We ran DFT-HSE06 on Pb substituting for Al (site 4 of 4) in Al3P2As in P-4m2 (1 in 24) and found that its substitution energy is 2.59 eV.

We ran MACE-MPA-0 (machine-learned potential) on a vanadium substitutional on Mo in Chevrel-phase Mo<sub>3</sub>Te<sub>4</sub> (site fraction 1/12) and found that its substitution energy is -0.21 eV.

When a substitutional Li impurity (LiC) in 3R graphite (C) (site fraction 1/64) is calculated with SevenNet-l3i5 (machine-learned potential) (remark: doubtful: it includes the strain energy of another functional's geometry), the substitution energy is 5.75 eV.

When a Pt substitutional on In (PtIn) in InSb-I (site fraction 1/16) is calculated with SOGGA (remark: doubtful), the substitution energy is 0.55 eV.

When Zn substituting for Ag in Au5Ag in P-6m2 (1 in 4) is calculated with DFT-r2SCAN (remark: doubtful), the substitution energy is -0.23 eV.

We ran DFT-PBEsol on an Ag substitutional on Zn (AgZn) (site 2 of 2) in beta-ZnP<sub>2</sub> (site fraction 1/16) (remark: doubtful) and found that its substitution energy is 1.02 eV.

We ran r2SCAN+rVV10 on a N substitutional on O (NO) (site 4 of 4) in BaRuO<sub>4</sub> in P2<sub>1</sub>/c (site fraction 1/16) and found that its substitution energy is 2.95 eV.

We ran DFT-PBEsol on a Hg substitutional on Al (HgAl) in LaZn<sub>2</sub>Al<sub>2</sub> in I4/mmm (site fraction 1/10) and found that its substitution energy is 0.27 eV.

When a Se substitutional on O (SeO) (site 1 of 3) in η-UO<sub>3</sub> (site fraction 1/24) is calculated with DFT-PBEsol, the substitution energy is 4.13 eV.

When an Ag substitutional on Sn (AgSn) in Cu3Au-type Ni<sub>3</sub>Sn (site fraction 1/8) is calculated with DFT-HSE06, the substitution energy is 2.76 eV.

We ran r2SCAN+rVV10 on Bi substituting for Sb in Hf10VSnSb4 in C2 (1 in 8) (remark: doubtful: it includes the strain energy of another functional's geometry) and found that its substitution energy is 0.99 eV.

We ran DFT-PBEsol on a Cu substitutional on Co (CuCo) in Co<sub>3</sub>NiAs<sub>3</sub>S<sub>5</sub> in R3 (site fraction 1/6) and found that its substitution energy is 1.25 eV.